First-principles data

Tl2TaNbO6 in R3 by HSE06 => calculated electronic band gap 3.78 eV
La2AcPo3 in P-3m1 by r2SCAN => density 8.27 g/cm3, formation energy ΔE_cp relative to the most competing phases 0 meV/atom, cohesive energy (E_coh) 4.45 eV atom⁻¹, DOS at the Fermi level 0.76 per eV per atom
3C-silicon carbide, temperature: 300, grain: 20 by Boltzmann equation in r²SCAN+rVV10 => isotropic average of the lattice thermal conductivity tensor at room temperature (Boltzmann transport, r2SCAN meta-GGA) 501.03 W m⁻¹ K⁻¹, lowest directional κ_L at room temperature (r2SCAN, phonon BTE) 501.03 W m⁻¹ K⁻¹, max/min LTC anisotropy at room temperature (DFT-r2SCAN + BTE) 1.00, average relative linewidth ⟨Γ/ω⟩ at room temperature from the r2SCAN phonon Boltzmann equation 0.10 %, off-diagonal share of the lattice thermal conductivity at room temperature from r2SCAN Boltzmann transport 1.00 %; vs expt.: thermal conductivity = 490 W/(m K) (β (3C), single crystal, 300 K)
Na2AgAuS2 in C2/m by r²SCANh => magnetization M 0.00 μB per atom
(101)-oriented NaSr2SbO surface in P4/mmm by r²SCAN+rVV10 => VBM depth below vacuum 2.50 eV
(110)-oriented Aurivillius-phase strontium bismuth tantalate surface in Cmc21 by r2SCAN => surface energy γ 1.08 J m⁻²
Bi2O2(TeO3) in Aem2 by r²SCAN+rVV10 => lowest zone-centre optical mode frequency 31 cm-1, maximum phonon frequency ω_max at Γ (with NAC) 767 cm-1, static dielectric constant perpendicular to the layers 16.97
YTa3O9 in P21/m by r2SCAN => density 8.01 g/cm3, formation energy ΔE_cp relative to the most competing phases 1 meV/atom, cohesive energy (E_coh) 7.43 eV atom⁻¹
LiIrMo3O8 in P63mc by r²SCAN+U => atomic volume 10.8 Å³ per atom
Hg2W3MoSe6S2 in R-3m by r²SCAN+rVV10 => magnetization M 0.00 μB per atom
sodium trisulfide in Pnma by DD-r²SCANH => calculated electronic band gap 2.81 eV
Nb2WTe3S6 in Pmc21 by vdW-DF3-opt2 => heat of formation -0.73 eV atom⁻¹